Relaxed structures from a DFT study of these cases:
- an N vacancy with added 2 F near the interface of SiO2 on GaN(1-100)
- an N vacancy near the interface of SiO2 on GaN(1-100)

They can include metastable forms and reference structures, such as a clean host or a free molecule. Learned potentials proposed many of the starting structures, and made any amorphous part.

A periodic cell (F2Ga80H4N79O70Si35, net moment 1 μB), relaxed in HSE06:
270
Lattice="12.7344 0 0 0 10.3688 0 -0.7418 0.9081 25.2844" pbc="T T T"
N 10.871 4.687 0.425
Ga 10.893 2.712 0.597
N 4.545 4.836 0.6
Ga 1.377 8.025 0.634
N 10.845 9.869 0.648
N 1.461 10.013 0.608
Ga 1.39 2.776 0.674
N 7.684 4.597 0.701
N 1.375 4.729 0.665
Ga 10.914 7.917 0.659
Ga 7.728 8.009 0.689
Ga 4.579 2.877 0.789
Ga 4.537 8.06 0.82
N 4.612 10.011 0.827
Ga 7.722 2.685 0.934
N 7.69 9.982 0.898
Ga 12.511 0.221 1.493
Ga 9.314 5.348 1.542
Ga 12.464 5.405 1.47
N 12.502 2.171 1.571
Ga 6.144 5.418 1.636
Ga 2.949 5.465 1.585
N 9.324 7.295 1.628
N 12.528 7.356 1.596
Ga 9.34 0.198 1.716
Ga 2.979 0.274 1.691
N 9.392 2.142 1.723
N 2.97 2.224 1.674
N 2.908 7.405 1.682
N 6.147 7.362 1.678
Ga 6.139 0.261 1.828
N 6.099 2.198 1.819
N 12.493 4.766 3.347
Ga 12.502 2.804 3.409
N 2.959 4.794 3.425
N 9.335 4.758 3.413
Ga 12.517 7.989 3.424
N 12.52 9.954 3.37
Ga 2.956 2.839 3.494
Ga 9.362 2.806 3.515
N 6.136 4.789 3.479
Ga 2.929 8.009 3.503
Ga 6.147 7.986 3.512
Ga 9.338 7.954 3.46
N 9.342 9.913 3.517
N 2.958 9.967 3.495
Ga 6.138 2.84 3.593
N 6.138 9.935 3.598
Ga 1.341 5.409 4.331
Ga 10.934 5.401 4.338
Ga 1.344 0.231 4.363
Ga 4.532 0.232 4.447
Ga 7.759 0.213 4.438
Ga 10.954 0.205 4.37
N 1.349 2.187 4.372
N 4.528 2.186 4.445
N 7.763 2.172 4.435
N 10.953 2.162 4.403
Ga 4.535 5.426 4.388
Ga 7.754 5.404 4.377
N 7.747 7.348 4.402
N 10.944 7.35 4.381
N 1.344 7.36 4.407
N 4.53 7.371 4.414
Ga 1.357 2.813 6.209
Ga 10.937 2.81 6.227
N 1.358 4.768 6.183
N 4.551 4.774 6.224
N 7.753 4.765 6.218
N 10.933 4.765 6.191
Ga 1.362 7.995 6.239
Ga 7.742 7.991 6.231
Ga 10.947 7.987 6.221
N 10.944 9.942 6.211
N 1.362 9.951 6.202
Ga 4.545 2.821 6.261
Ga 7.758 2.813 6.257
Ga 4.538 7.997 6.251
N 4.538 9.947 6.261
N 7.747 9.943 6.257
N 2.945 2.171 7.137
N 12.514 2.168 7.148
Ga 2.946 5.406 7.124
Ga 6.157 5.406 7.133
Ga 9.35 5.401 7.136
Ga 12.513 5.405 7.136
N 6.138 7.356 7.147
N 9.345 7.35 7.114
Ga 2.942 10.585 7.148
Ga 6.143 10.586 7.146
Ga 9.352 10.588 7.131
Ga 12.523 10.58 7.142
N 6.155 2.175 7.151
N 9.351 2.175 7.167
N -0.204 7.356 7.188
N 2.946 7.358 7.184
Ga 9.343 7.998 8.934
Ga -0.221 2.812 8.972
Ga 2.961 2.805 8.959
Ga 6.163 2.816 8.977
Ga 9.34 2.817 9.004
N -0.218 4.768 8.982
N 2.958 4.762 8.955
N 6.167 4.768 8.971
N 9.355 4.763 8.982
Ga -0.193 7.984 9.044
Ga 2.961 7.99 9.033
Ga 6.135 7.992 8.982
N -0.21 9.935 8.974
N 2.954 9.935 8.975
N 6.139 9.943 8.967
N 9.339 9.955 8.957
N 7.753 7.339 9.829
N 1.369 2.133 9.85
N 4.566 2.157 9.857
N 7.741 2.188 9.934
N 10.934 2.192 9.928
Ga 1.377 5.405 9.896
Ga 4.559 5.408 9.861
Ga 7.766 5.387 9.907
Ga 10.931 5.398 9.934
N 10.91 7.34 9.86
Ga 1.375 10.54 9.912
Ga 4.548 10.566 9.891
Ga 7.733 10.603 9.853
Ga 10.931 10.602 9.863
N 4.55 7.359 9.96
N 1.406 7.353 10.061
Ga 1.4 2.784 11.637
Ga 7.778 8.015 11.612
Ga 4.569 2.813 11.658
N 1.404 4.741 11.691
N 4.575 4.769 11.665
Ga 10.962 8.028 11.685
N 1.394 9.896 11.746
N 4.536 9.927 11.707
N 7.717 9.958 11.652
N 10.908 9.983 11.669
Ga 7.721 2.814 11.792
Ga 10.948 2.794 11.78
N 7.799 4.753 11.759
N 10.935 4.771 11.809
Ga 4.604 7.992 11.822
Ga 1.508 7.991 11.96
N 2.977 2.175 12.524
N -0.156 2.079 12.635
N 9.335 2.131 12.644
Ga 6.166 5.35 12.63
N 6.268 7.303 12.581
N 9.333 7.402 12.591
Ga -0.229 10.469 12.64
Ga 6.134 10.518 12.643
Ga 9.308 10.564 12.575
N 6.111 2.111 12.712
Ga -0.153 5.158 12.739
Ga 3.007 5.376 12.654
Ga 2.977 10.57 12.718
Ga 9.344 5.439 12.771
N 3.15 7.346 13.07
F 0.411 6.907 13.177
H 9.346 2.407 13.626
O 2.89 4.403 14.149
Si 2.93 2.819 14.163
O 6.005 4.379 14.154
Si 6.375 7.932 14.227
Si 9.237 8.111 14.208
O -0.231 9.481 14.156
O 6.097 9.502 14.158
O 9.238 9.711 14.154
H 2.895 10.201 14.192
Si 0.075 2.652 14.284
Si 5.794 2.811 14.319
O -0.188 4.229 14.279
O 9.266 5.147 14.562
O 1.562 2.23 14.795
O 4.314 2.322 14.813
O 5.216 7.025 14.905
Si 3.65 7.471 14.881
O 7.832 7.59 14.854
O 10.611 7.643 14.901
O 11.747 1.841 15.18
Si 11.789 8.685 15.327
O 6.727 2.162 15.435
O 3.786 8.882 15.702
O 2.795 6.469 15.816
Si 9.236 4.785 16.123
O 0.092 7.793 16.166
O 10.248 3.562 16.34
F 11.099 9.645 16.361
Si 11.342 2.463 16.618
O 7.803 4.208 16.583
Si 7.235 2.737 16.858
O 8.246 1.561 17.24
O -0.078 3.112 17.287
O 9.599 5.875 17.26
Si 3.78 9.159 17.317
Si 2.719 6.377 17.449
O 2.574 10.238 17.43
O 10.808 1.344 17.626
Si 0.095 7.578 17.77
O 1.2 6.421 17.994
O 3.452 7.716 17.979
O 6.19 2.933 18.054
O 3.42 5.066 18.081
O 5.053 9.648 18.219
Si 9.358 1.146 18.291
O 11.447 7.172 18.434
O 0.451 8.988 18.44
Si 1.502 10.171 18.64
Si 10.038 6.464 18.695
O 9.15 10.002 18.728
Si 0.336 2.717 18.801
O 0.744 1.173 18.855
O 1.551 3.63 19.223
O 8.892 7.484 19.178
O 4.03 2.786 19.348
Si 3.065 4.07 19.322
O 9.296 2.176 19.537
Si 5.623 2.586 19.517
O 11.856 3.026 19.797
Si 8.617 8.934 19.802
Si 5.633 9.874 19.75
O 5.966 1.074 19.91
O 2.369 9.817 19.92
O 10.291 5.469 19.96
O 7.022 9.084 19.998
Si 10.575 2.385 20.517
O 6.217 3.52 20.703
O 3.207 4.761 20.76
O 3.238 7.327 20.771
O 11.012 0.915 20.989
Si 3.081 8.912 21.014
O 4.614 9.464 20.956
O 5.482 5.985 21.217
O 9.477 9.134 21.173
O 8.106 5.272 21.252
Si 9.698 5.011 21.397
Si 3.87 6.027 21.455
O 10.064 3.448 21.614
Si 6.586 4.838 21.553
O 12.079 8.941 21.8
Si 10.763 9.908 21.794
O 2.067 9.008 22.255
O 10.329 5.748 22.728
Si 0.58 9.216 22.843
O 3.462 5.929 23.033
O 0.329 10.808 23.142
O 6.529 4.69 23.176
O 10.531 10.409 23.308
O 2.633 0.88 23.841
O 8.214 11.028 23.827
O 8.236 6.536 23.935
O 5.429 11.076 23.895
Si 9.841 6.442 24.115
O 5.611 6.861 24.173
O 0.495 8.365 24.206
Si 9.746 1.013 24.288
Si 1.098 1.257 24.267
Si 6.842 5.843 24.258
O 10.095 2.572 24.381
O 0.776 2.816 24.364
Si 4.014 6.66 24.351
O 10.377 7.908 24.378
Si 6.865 1.167 24.54
Si 4.029 1.298 24.501
O 4.068 2.89 24.538
O 3.454 8.132 24.536
H 7.069 8.726 24.461
O 6.976 2.74 24.649
H 0.66 5.986 24.989

A periodic cell (F2Ga80H4N79O70Si35, charge -1), relaxed in HSE06:
270
Lattice="12.7344 0 0 0 10.3688 0 -0.7418 0.9081 25.2844" pbc="T T T"
N 10.862 4.705 0.414
Ga 10.881 2.731 0.593
N 4.54 4.852 0.606
Ga 1.366 8.041 0.632
N 10.833 9.888 0.644
N 1.451 10.029 0.6
Ga 1.38 2.791 0.669
N 7.676 4.615 0.696
N 1.367 4.745 0.659
Ga 10.903 7.934 0.651
Ga 7.712 8.025 0.68
Ga 4.569 2.893 0.789
Ga 4.526 8.076 0.817
N 4.603 10.027 0.819
Ga 7.71 2.702 0.928
N 7.678 9.997 0.89
Ga 12.501 0.238 1.49
Ga 9.304 5.365 1.538
Ga 12.455 5.421 1.466
N 12.491 2.187 1.562
Ga 6.135 5.434 1.642
Ga 2.939 5.48 1.586
N 9.308 7.312 1.611
N 12.516 7.372 1.586
Ga 9.325 0.216 1.712
Ga 2.969 0.29 1.687
N 2.96 2.239 1.667
N 9.379 2.16 1.714
N 2.899 7.421 1.674
N 6.135 7.378 1.671
Ga 6.128 0.277 1.824
N 6.089 2.214 1.814
N 12.478 4.781 3.337
Ga 12.488 2.82 3.405
N 2.947 4.807 3.419
N 9.316 4.773 3.403
Ga 9.313 7.969 3.447
Ga 12.502 8.003 3.417
N 12.505 9.969 3.36
Ga 9.343 2.822 3.511
Ga 2.943 2.853 3.492
N 6.122 4.802 3.476
Ga 2.919 8.023 3.499
Ga 6.128 8 3.509
N 9.321 9.928 3.506
N 2.945 9.981 3.485
Ga 6.123 2.854 3.593
N 6.121 9.95 3.589
Ga 1.328 5.422 4.329
Ga 10.915 5.414 4.331
N 10.92 7.363 4.349
Ga 1.331 0.244 4.359
Ga 4.517 0.244 4.45
Ga 7.739 0.227 4.438
Ga 10.935 0.22 4.36
N 1.335 2.2 4.36
N 4.513 2.199 4.44
N 7.746 2.186 4.429
N 10.935 2.177 4.388
Ga 4.521 5.439 4.393
Ga 7.736 5.419 4.38
N 1.332 7.373 4.388
N 4.516 7.384 4.409
N 7.725 7.362 4.392
Ga 1.344 2.823 6.206
Ga 10.913 2.822 6.22
N 1.345 4.778 6.171
N 4.536 4.783 6.219
N 7.729 4.776 6.214
N 10.906 4.776 6.174
Ga 1.353 8.005 6.227
Ga 7.708 8.002 6.231
Ga 10.908 7.999 6.189
N 1.348 9.962 6.189
N 7.72 9.955 6.249
N 10.917 9.956 6.19
Ga 4.529 2.83 6.264
Ga 7.734 2.825 6.26
Ga 4.519 8.005 6.259
N 4.522 9.957 6.256
N 2.928 2.176 7.128
N 12.494 2.181 7.125
Ga 2.932 5.418 7.13
Ga 6.135 5.415 7.148
Ga 9.327 5.413 7.137
Ga 12.492 5.41 7.119
N 9.312 7.362 7.087
N 12.495 7.358 7.107
Ga 9.326 10.6 7.124
Ga 12.5 10.595 7.122
N 6.136 2.182 7.152
N 9.329 2.187 7.156
N 2.931 7.37 7.178
N 6.114 7.366 7.158
Ga 2.926 10.589 7.154
Ga 6.12 10.592 7.16
N 2.947 4.762 8.946
Ga -0.253 7.983 8.943
Ga 9.303 8.008 8.917
N -0.241 9.945 8.935
N 9.31 9.968 8.939
Ga -0.243 2.825 8.957
Ga 2.947 2.807 8.96
Ga 6.138 2.819 8.991
Ga 9.314 2.829 9.003
N -0.242 4.773 8.955
N 6.146 4.772 8.977
N 9.331 4.772 8.976
Ga 6.098 7.99 9.017
N 2.938 9.94 8.973
N 6.116 9.943 8.973
Ga 2.935 7.992 9.061
N 1.344 2.145 9.828
N 7.731 7.346 9.836
N 10.864 7.353 9.786
Ga 10.908 10.617 9.844
N 4.545 2.146 9.86
N 7.72 2.194 9.935
N 10.912 2.211 9.908
Ga 1.357 5.408 9.882
Ga 4.535 5.405 9.895
Ga 7.745 5.394 9.92
Ga 10.918 5.421 9.92
N 1.33 7.347 9.928
Ga 1.347 10.553 9.892
Ga 4.525 10.55 9.922
Ga 7.712 10.605 9.861
N 4.522 7.355 10.001
Ga 1.399 2.798 11.624
Ga 7.815 8.013 11.631
Ga 11.049 8.04 11.631
N 10.886 10.019 11.639
Ga 4.537 2.798 11.674
N 4.569 4.745 11.682
N 1.422 4.751 11.673
Ga 0.756 8.028 11.719
N 1.334 9.891 11.698
N 4.53 9.894 11.73
N 7.715 9.96 11.657
Ga 7.699 2.823 11.801
Ga 10.938 2.83 11.76
N 7.799 4.761 11.771
N 10.961 4.805 11.801
Ga 4.593 7.954 11.923
N 2.945 2.109 12.505
N -0.179 2.115 12.612
N 9.327 2.157 12.63
N 6.341 7.298 12.634
N 9.424 7.419 12.56
Ga -0.257 10.524 12.616
Ga 9.31 10.588 12.554
N 6.096 2.097 12.721
Ga 3.01 5.426 12.727
Ga 6.153 5.355 12.653
Ga 2.915 10.462 12.706
Ga 6.123 10.498 12.659
Ga -0.109 5.184 12.76
Ga 9.365 5.456 12.762
F 0.677 6.786 13.336
N 3.436 7.22 13.27
H 9.348 2.435 13.61
Si 2.879 2.753 14.138
O 2.797 4.329 14.132
O -0.179 9.552 14.149
O 9.363 9.737 14.137
O 5.964 4.361 14.167
Si 9.371 8.138 14.172
O 6.202 9.505 14.185
H 2.858 10.146 14.194
Si 0.041 2.655 14.266
Si 5.75 2.792 14.323
O -0.214 4.23 14.286
Si 6.51 7.936 14.279
O 9.296 5.099 14.552
O 1.507 2.167 14.777
O 4.272 2.286 14.8
O 7.995 7.618 14.854
O 10.746 7.644 14.852
Si 3.872 7.36 14.955
O 11.673 1.871 15.147
O 5.475 7.043 15.124
Si 11.905 8.696 15.31
O 6.663 2.149 15.464
O 3.868 8.811 15.754
O 3.046 6.336 15.91
Si 9.232 4.787 16.12
O 0.224 7.808 16.141
O 10.278 3.615 16.449
F 11.203 9.601 16.391
Si 11.341 2.464 16.611
O 7.799 4.189 16.562
Si 7.219 2.73 16.858
O 8.25 1.563 17.219
O 9.531 5.916 17.241
O -0.037 3.043 17.264
Si 3.822 9.114 17.343
O 2.604 10.188 17.446
Si 2.83 6.321 17.509
O 10.806 1.328 17.605
Si 0.182 7.509 17.73
O 1.273 6.338 17.952
O 6.216 2.915 18.098
O 3.477 7.698 18.063
O 3.516 5.04 18.218
Si 9.359 1.164 18.278
O 11.512 7.073 18.337
O 5.083 9.631 18.255
O 0.522 8.88 18.491
Si 1.529 10.109 18.649
Si 10.07 6.465 18.654
O 0.719 1.089 18.848
Si 0.364 2.646 18.777
O 9.131 10.038 18.756
O 1.606 3.526 19.197
O 8.979 7.521 19.177
Si 3.095 4.007 19.394
O 9.316 2.213 19.512
O 4.076 2.736 19.451
Si 5.672 2.544 19.562
O 11.893 3.009 19.774
Si 8.639 8.943 19.816
Si 5.659 9.836 19.78
O 10.302 5.477 19.935
O 2.404 9.823 19.946
O 6.02 1.031 19.952
O 7.042 9.03 20.027
Si 10.594 2.404 20.494
O 6.278 3.476 20.746
O 3.148 4.701 20.842
O 3.222 7.29 20.799
O 11.007 0.933 20.988
Si 3.094 8.885 21.025
O 4.637 9.413 20.983
O 8.109 5.292 21.238
O 5.451 5.926 21.212
O 9.482 9.152 21.195
Si 9.705 5.032 21.373
Si 3.843 5.983 21.48
O 10.09 3.473 21.592
Si 6.6 4.826 21.558
O 12.081 8.958 21.799
Si 10.77 9.93 21.8
O 2.072 8.998 22.262
O 10.32 5.771 22.714
Si 0.586 9.224 22.84
O 3.45 5.915 23.062
O 0.335 10.818 23.131
O 6.554 4.703 23.182
O 10.538 10.435 23.313
O 2.628 0.901 23.834
O 8.207 11.042 23.821
O 8.23 6.569 23.932
O 5.42 11.094 23.885
Si 9.836 6.463 24.104
O 5.603 6.871 24.159
O 0.49 8.378 24.204
Si 9.738 1.033 24.286
Si 1.091 1.272 24.262
Si 6.842 5.865 24.257
O 10.079 2.594 24.374
O 0.765 2.831 24.357
Si 4.009 6.67 24.36
O 10.375 7.928 24.367
H 7.038 8.75 24.45
Si 6.857 1.18 24.534
Si 4.023 1.316 24.497
O 4.062 2.908 24.535
O 3.452 8.144 24.532
O 6.967 2.751 24.644
H 0.653 6.005 24.984
